Simulation summary

Ge substituting for Si near the interface of SiO2 on Si3N4, 0.9 Å from interface 2 in a-SiO2, coordinated by 1 N and 3 O by DFT (r2SCAN) (remark: one site in one model; a metastable level in HSE06; the same calculation in HSE06 missed its lab check) → Fermi level above the amorphous Si3N4 VBM at which charge states 0 and -1 have equal formation energy 2.51 eV, Fermi level above the amorphous Si3N4 VBM at which charge states -1 and -2 have equal formation energy 2.47 eV